First-principles data

At the PBE0 with 18% exact exchange level, Mg63Zn8GeN48 (P3) (share: 18) shows an energy gap Eg from PBE0 with a mixing parameter of 18% of 1.18 eV.